DFT results

tetragonal CrPd14Te in P4/mmm, neutral Te-on-Pd antisite defect (Te_Pd) (site 1 of 5), calculated in a cell of 32 atoms
functional: r²SCAN
D(E) averaged from about 0.4 eV below to about 0.4 eV above EF: 1.063 states/eV per atom
electron spin polarization in an energy window around EF: 18.40 %
largest local magnetic moment (spin contribution): 3.483 μ_B

hexagonal Y8Ru in P-62m, neutral Y vacancy (V_Y) (14-fold site), calculated in a cell of 27 atoms
functional: r²SCAN
D(E) averaged from about 0.4 eV below to about 0.4 eV above EF: 1.223 states/eV per atom